DFT results

Task: estimate the r2SCAN result for a Ga atom (bonded to 4 O; 3.96 Å from the defect) at an O vacancy (charge 0; the missing O was bonded to 3 Ga; nearest metals Ga at 1.5 Å, Ga at 2.0 Å, Ga at 2.1 Å, In at 3.5 Å and Ga at 3.7 Å) in a-In-Ga-O (cation ratio In:Ga = 1:5) (remark: not checked against measurements; a learned potential made the glass; with the core hole its sign may differ).
Answer: initial-state Ga 1s core-level shift (CLS) from the mean Ga binding energy in the defect-free film 0.24 eV and defect-induced initial-state shift in the Ga 1s binding energy of the same atom -0.05 eV

Q: What does r2SCAN give for a Ga atom (bonded to 5 O; 3.43 Å from the defect) at an O vacancy holding one H (charge +1; as H on metal; the missing O was bonded to 1 In and 3 Ga; nearest metals Ga at 1.9 Å, Ga at 2.1 Å, Ga at 2.5 Å, In at 2.5 Å and Ga at 3.2 Å) in a-InGaZnO (In:Ga:Zn = 1:4:1) (remark: not checked against measurements; a learned potential made the glass; without the cell's charged background, about 0.2 eV higher per unit of positive charge; with the core hole its sign may differ)?
A: The initial-state Ga 1s core-level shift (CLS) from the mean Ga binding energy in the defect-free film is 0.38 eV and the defect-induced initial-state shift in the Ga 1s binding energy of the same atom is 0.30 eV.

Q: What does r2SCAN give for a Ga atom (bonded to 4 O; 3.56 Å from the defect) at an O vacancy holding one H (charge +1; as H on metal; the missing O was bonded to 3 Ga; nearest metals Ga at 1.8 Å, Ga at 2.1 Å, Ga at 2.4 Å, Ga at 3.2 Å and Ga at 3.5 Å) in Ga2O3 in the amorphous state (remark: not checked against measurements; a learned potential made the glass; without the cell's charged background, about 0.2 eV higher per unit of positive charge; with the core hole its sign may differ)?
A: The initial-state Ga 1s core-level shift (CLS) from the mean Ga binding energy in the defect-free film is 0.28 eV and the defect-induced initial-state shift in the Ga 1s binding energy of the same atom is 0.12 eV.

Q: What does r2SCAN give for a Ga atom (with a share of the trapped electrons; neighbours O at 1.88, 1.91 and 2.04 Å; nearest metal Zn at 2.37 Å; 5.64 Å from the defect) at interstitial H (charge -1; as a hydroxyl; nearest metals Ga at 2.4 Å, Ga at 2.4 Å, Ga at 2.6 Å, Ga at 2.9 Å and Ga at 3.0 Å) in amorphous Ga-Zn oxide (Ga:Zn = 2:1) (remark: not checked against measurements; a learned potential made the glass; metals trap two of the electrons; includes a lasting rearrangement of the glass; without the cell's charged background, about 0.2 eV higher per unit of positive charge; with the core hole its sign may differ)?
A: The initial-state Ga 1s core-level shift (CLS) from the mean Ga binding energy in the defect-free film is -0.25 eV and the defect-induced initial-state shift in the Ga 1s binding energy of the same atom is -0.39 eV.

Q: What does r2SCAN give for a Ga atom (bonded to 5 O; to 4 O without the defect; 2.61 Å from the defect) at interstitial H (charge -1; as a hydroxyl; nearest metals Ga at 2.3 Å, Ga at 2.4 Å, Ga at 2.6 Å, Zn at 2.7 Å and Ga at 3.1 Å) in a-Ga-Zn-O (cation ratio Ga:Zn = 5:1) (remark: not checked against measurements; a learned potential made the glass; metals trap two of the electrons; without the cell's charged background, about 0.2 eV higher per unit of positive charge; with the core hole its sign may differ)?
A: The initial-state Ga 1s core-level shift (CLS) from the mean Ga binding energy in the defect-free film is 0.00 eV and the defect-induced initial-state shift in the Ga 1s binding energy of the same atom is -0.25 eV.